Simulation summary

At the r2SCAN+rVV10 with HSE06 band edges level, the orthorhombic Al<sub>2</sub>TiO<sub>5</sub>(010)/monoclinic MgMoO<sub>4</sub>(010) interface shows a valence-band edge of Al<sub>2</sub>TiO<sub>5</sub> above that of MgMoO<sub>4</sub> of -0.50 eV and a conduction-band edge of Al<sub>2</sub>TiO<sub>5</sub> above that of MgMoO<sub>4</sub> of -0.89 eV.
According to r2SCAN+rVV10, a film of cubic KHgF<sub>3</sub>(100) on rock-salt NaI(100) has an interface separation energy of 0.91 J/m2, a d<sub>min</sub> (film–substrate) of 2.27 Å and an interfacial dipole energy of -1.19 eV.
At the r2SCAN+rVV10 level, a film of cubic Nb<sub>3</sub>Pt(110) on cubic Y<sub>2</sub>O<sub>3</sub>(110) (remark: this method failed a lab check: work of separation) shows an interface separation energy of 2.07 J/m2.
According to r2SCAN+rVV10 with HSE06 band edges, the V(110)/polar orthorhombic hafnia-type HfO<sub>2</sub>(210) interface has an electron barrier height of 1.67 eV.
According to r2SCAN+rVV10 with dielectric-dependent hybrid r2SCAN band edges, the cubic CuBr(110)/tetragonal AlInP<sub>2</sub>(112) [zincblende (110)] interface, fit 2 (remark: not checked against measurements) has a valence-band edge of CuBr above that of AlInP<sub>2</sub> of -0.28 eV and a conduction-band edge of CuBr above that of AlInP<sub>2</sub> of 0.03 eV.
According to r2SCAN+rVV10 with HSE06 band edges, Ru(10-11)/single-layer antimonene (remark: the sheet didn't stay whole; this method failed a lab check: a barrier's change between two contacts, against spectra) has an electron barrier height of 0.972 eV and a hole barrier height of 0.497 eV.
At the a dielectric-dependent hybrid + spin-orbit coupling level, the β-Ga0.75Al1.25O3/β-Ga1.5Al0.5O3 interface on a (010) β-Ga1.5Al0.5O3 substrate (remark: this method failed a lab check: barrier for holes) shows a valence-band edge of β-Ga0.75Al1.25O3 above that of β-Ga1.5Al0.5O3 of -0.119 eV.
According to r2SCAN+rVV10, a film of antifluorite Mg<sub>2</sub>Si(110) on orthorhombic CaZrO<sub>3</sub>(100) has an interface separation energy of 1.24 J/m2, a d<sub>min</sub> (film–substrate) of 1.93 Å and an interfacial dipole energy of 1.36 eV.